hybrid DFT (HSE06) predicts that Si on In's site near the interface of amorphous Al2O3 on amorphous In3GaZn2O8 (2.3 Å into the amorphous In3GaZn2O8 from interface 1) (remark: one site in one model; shallow levels aren't counted) has a q for E$_{VBM}$ ≤ E$_F$ ≤ E$_{CBM}$ in a-In$_3$GaZn$_2$O$_8$ of 1 e.